formula, space group, case, functional, remark, result
cubic SrF2, "Fm-3m, #225", "cubic fluorite phase, [110] tensile loading, zero lateral and shear stresses", r2SCAN, -, volume change at 1% tensile strain 0.4 %; volume change at 2.5% tensile strain 1.1 %; volume change at 5% tensile strain 2.2 %; volume change at 7.5% tensile strain 3.4 %; volume change at 10% tensile strain 4.8 %; volume change at 12.5% tensile strain 6.3 %
LaCl3(10-10), -, "reaction La(Me2amd)2* + Cl* + H(Me2amd)(g) → La(Me2amd)3* + HCl(g) (Me2amd = N,N'-dimethylacetamidinate) at a top La atom (originally bonded to 8 Cl), 1.96 nm² cell", HSE06-D3(BJ)//r²SCAN+rVV10, not checked against measurements; a state may be metastable, reaction energy of ligand uptake 1.40 eV
"hydroxylated monoclinic HfO2(001), with 7.6 bridging OH per nm², then modified (OH replaced by F: 5.7 per nm²)", -, "recoil ejection of Hf from the surface, kick along the outward normal to the Hf atom, which has 4 Hf-O and 2 Hf-F bonds to the surface and lies 1.16 Å below the highest atom, 1.06 nm² cell at 0 K", RPBE on r²SCAN geometries, not checked against measurements, "unrelaxed binding energy of Hf (cost of removal as a neutral atom, all atoms fixed) 22.89 eV"
gaseous Co(SiCl3), -, name: (trichlorosilyl)cobalt, binary-encounter-Bethe (BEB) theory on G0W0 levels//ωB97X-D3(BJ), not checked against measurements, total EI cross section (70 eV) 18.3 Å²; total EI cross section (100 eV) 17.7 Å²; total EI cross section (200 eV) 14.1 Å²; total EI cross section (500 eV) 8.50 Å²; total EI cross section (1000 eV) 5.24 Å²